We ran r2SCAN on orthorhombic Fe5CoGa2 (space group No. 55) and found that its ΔEf is -0.1 eV/atom.
We ran RPA@r2SCAN on hexagonal Na2O (space group No. 186) and found that its ΔEf is -1.3 eV/atom. In the lab, Na2O (Fm-3m) shows a formation enthalpy of -415.9 kJ/mol (298 K).
We ran HSE06 on monoclinic SrCaAg2O4 (space group No. 15) and found that its ΔEf is -1.5 eV/atom.
When hexagonal Ti4C2AsSe (space group No. 187) is calculated with PET-MAD-S 1.6 (machine-learned potential), the ΔEf is -1.2 eV/atom.
When monoclinic InGaAl3O8 (space group No. 8) is calculated with r2SCAN, the ΔEf is -2.6 eV/atom.
When BaCa3Se4 (space group I4/mmm) is calculated with PBEsol, the ΔEf is -2.0 eV/atom.
We ran r2SCAN on trigonal La2N3 (space group No. 164) and found that its ΔEf is -0.5 eV/atom.
We ran PET-OMat-S (machine-learned potential) on tetragonal Ca4Ir4Ga2SiGe (space group No. 107) and found that its ΔEf is -0.7 eV/atom.
We ran HSE06 on rhombohedral CaHgPH (space group No. 166) (remark: doubtful: it includes the strain energy of another functional's geometry) and found that its ΔEf is -0.5 eV/atom.
When monoclinic SrNiP6 (space group No. 12) is calculated with PET-OMat-S (machine-learned potential), the ΔEf is -0.4 eV/atom.
When tetragonal Rb2CdGeO4 (space group No. 82) is calculated with LDA (remark: doubtful: it includes the strain energy of another functional's geometry), the ΔEf is -1.8 eV/atom.
We ran MACE-MPA-0 (machine-learned potential) on trigonal ScInSe2O8 (space group No. 164) and found that its ΔEf is -1.4 eV/atom.